First-principles data

When palladium zinc boride (Pd6Zn2B) (space group Fm-3m) is calculated with PBEsol (remark: without LO-TO splitting), the highest-frequency Γ mode without LO–TO splitting is 615 cm⁻¹.
We ran MACE-MPA-0 (machine-learned potential) on MgIn7La4Pt2Li2 (space group P1) (remark: doubtful: the cell and its end members may not have kept one structure) and found that its mixing enthalpy with respect to Amm2 Mg4La2PtLi and Amm2 In4La2PtLi is -14.85 meV atom⁻¹.